Computed values

We ran r2SCAN on cubic Tl2TeCl6 [No. 225] and found that its electronic contribution to the dielectric constant from r2SCAN is 4.25. When CsAl(CN2)2 [I4/mcm] is calculated with r2SCAN, the electronic contribution to the dielectric constant from r2SCAN is 2.67.